At the DFT-HSE06 level, Nb2TaSi2C5 (No. 156) shows a calculated band gap Eg of 0.00 eV.
At the PET-OMAD-S+D3(BJ) (machine-learned potential) level, HfAuAgLi2S4 (No. 23) shows an average volume per atom of 19.5 A^3/atom.
At the DFT-r2SCAN level, ThCs2BrCl4I (No. 107) shows an average high-frequency dielectric constant of 2.800, a zero-frequency electronic refractive index (directional average) of 1.673 and a ne − no of 0.038.
At the PET-OMat-S (machine-learned potential) level, MoW2Ta3 (No. 123) shows a bulk modulus B0 of 232 GPa.